Calculated properties

Crystal  Symmetry  Theory  L* (CIELAB colour)  CIELAB red-green coordinate a*  Yellowness (b*)  CIELAB chroma
YSc2RhGa3Ge2  Amm2  r²SCAN  76  2  -4  5